Simulation summary

According to DFT-r2SCAN, Ir₃Y₂Ge₅ (space group Cmc2₁, No. 36) has a mean Bader basin volume (Y) of 14.2 Å³, a mean Bader basin volume (Ir) of 22.2 Å³ and a mean Bader basin volume (Ge) of 16.3 Å³.